DFT results

Compound & Space group & Functional & Result \\
\hline
cubic GaAuLi$_2$ & F-43m & r²SCAN & gold 5d occupation number per atom 9.6; centre of gravity of the occupied Au 5d states with respect to the Fermi energy -5.00 eV; gallium 4s occupation number per atom 1.4; centre of gravity of the occupied Ga 4s states with respect to the Fermi energy -6.48 eV; gallium 4p occupation number per atom 2.9; centre of gravity of the occupied Ga 4p states with respect to the Fermi energy -2.60 eV \\
tetragonal SnTiZr$_2$ & P4/mmm & r²SCAN & mean Zr Bader volume 19.5 Å^3; mean Ti Bader volume 16.0 Å^3; mean Sn Bader volume 30.2 Å^3 \\